{"compound": "bis(1-dimethylamino-2-methyl-2-propoxo)tin adsorbed on bare Cu(111)", "system": "intact molecule, surface coverage 0.67 nm^-2", "method": "rev-vdW-DF2", "remark": "partly dissociated, with a bond stretched by over 18%", "length of the shortest adsorbate-to-surface Sn-Cu bond [Å]": 2.54}